First-principles data

## NiRuSi (Pnma), (001) slab, 10.4 Å film
r2SCAN results
surface formation energy: 2.72 J/m²

## GeV5 (Cmmm), (100) slab, 6.2 Å film
PBEsol results
surface formation energy: 2.62 J/m²

## BaCaAg2Zn2 (P-3m1), (11-20) surface, 7.0 Å film
r2SCAN results
surface formation energy: 0.75 J/m²

## Fe4NiPt4 (I4/mmm), (100) slab, 12.1 Å film
HSE06 results
remark: doubtful: it includes the strain energy of another functional's geometry
surface formation energy: 2.09 J/m²

## BeZnGe2As4 (I-4), (100) surface, 13.8 Å film
HSE06 results
surface formation energy: 1.01 J/m²

## lead sesquioxide (Pnma), (001) slab, 8.8 Å film
WC results
remark: doubtful: it includes the strain energy of another functional's geometry
surface formation energy: 0.84 J/m²

## Ba2PtSi (Amm2), (010) slab, 7.5 Å film
HSE06 results
remark: doubtful: it includes the strain energy of another functional's geometry
surface formation energy: 0.72 J/m²

## Al4AsP3 (P3m1), (11-20) slab, 3.9 Å film
PET-OMat-S+D3(BJ) (machine-learned potential) results
surface formation energy: 0.89 J/m²

## CNNb2 (Cmc21), (110) slab, 12.4 Å film
PBEsol results
surface formation energy: 2.83 J/m²

## Co3Ni2Pd (P-6m2), (11-20) slab, 7.6 Å film
PET-OMat-S (machine-learned potential) results
surface formation energy: 2.06 J/m²

## NaScGe2O6 (C2/c), (001) surface, 8.0 Å film
HSE06 results
surface formation energy: 1.19 J/m²

## Ti4SbN2S (P-6m2), (11-20) surface, 6.4 Å film
BLYP results
remark: doubtful: it includes the strain energy of another functional's geometry
surface formation energy: 1.07 J/m²

## GaMgNbOs (F-43m), (110) slab, 11.0 Å film
r2SCAN results
surface formation energy: 2.00 J/m²

## Al2Cu3Pd4 (P-3m1), (11-20) slab, 8.4 Å film
r2SCAN results
surface formation energy: 1.62 J/m²

## Au3Ca2Pd2 (C2/m), (100) slab, 13.4 Å film
vdW-DF3-opt1 results
remark: doubtful: it includes the strain energy of another functional's geometry
surface formation energy: 1.06 J/m²

## Ti4CoZn3 (P4/mmm), (110) surface, 4.3 Å film
PBEsol+SOC results
surface formation energy: 1.92 J/m²

## Cu2InPt3 (Cmmm), (010) slab, 12.1 Å film
r2SCAN+SOC results
remark: doubtful: it includes the strain energy of another functional's geometry
surface formation energy: 1.51 J/m²

## MgNiSn2 (Cmmm), (100) surface, 4.6 Å film
MACE-MPA-0 (machine-learned potential) results
surface formation energy: 0.66 J/m²

## TaTi3W4 (Cmm2), (100) slab, 6.3 Å film
MACE-MPA-0 (machine-learned potential) results
surface formation energy: 2.75 J/m²

## Nb2Ta8Zr (C2/m), (001) slab, 14.3 Å film
HSE06 results
remark: doubtful: it includes the strain energy of another functional's geometry
surface formation energy: 2.63 J/m²

## AgCuLa2 (Pmn21), (010) slab, 7.5 Å film
PET-MAD-S 1.6 (machine-learned potential) results
surface formation energy: 0.95 J/m²

## rhombohedral sodium azide, (10-10) slab, 5.3 Å film
rev-vdW-DF2 results
remark: doubtful: it includes the strain energy of another functional's geometry
surface formation energy: 0.53 J/m²

## KPtF6 (R-3m), (11-20) surface, 7.6 Å film
PBEsol results
surface formation energy: 0.08 J/m²

## Ga2PdRu (P4/mmm), (110) slab, 6.5 Å film
mBEEF results
remark: doubtful: it includes the strain energy of another functional's geometry
surface formation energy: 1.37 J/m²

## CuPt2 (Cmcm), (001) slab, 3.9 Å film
rMS-RPBEl results
remark: doubtful: it includes the strain energy of another functional's geometry
surface formation energy: 2.04 J/m²

## Ca2IrLa (Pnma), (010) slab, 14.4 Å film
PET-MAD-S 1.6 (machine-learned potential) results
surface formation energy: 0.61 J/m²

## AuGeLa2 (P4/mmm), (110) slab, 7.7 Å film
r2SCAN+SOC results
remark: doubtful: it includes the strain energy of another functional's geometry
surface formation energy: 0.74 J/m²

## SrNbO3 (Pnma), (100) surface, 5.7 Å film
r2SCAN results
surface formation energy: 1.31 J/m²

## LaSi4Sr (I-4m2), (100) slab, 4.4 Å film
HISS+SOC results
remark: doubtful: it includes the strain energy of another functional's geometry
surface formation energy: 1.03 J/m²

## CoMoP2 (P63/mmc), (10-10) slab, 14.2 Å film
r2SCAN results
surface formation energy: 2.10 J/m²

## LaMg5Y2 (I4/mmm), (100) slab, 13.2 Å film
r2SCAN results
surface formation energy: 0.98 J/m²

## GeNb5 (Cmmm), (010) slab, 13.5 Å film
HSE06 results
remark: doubtful: it includes the strain energy of another functional's geometry
surface formation energy: 2.80 J/m²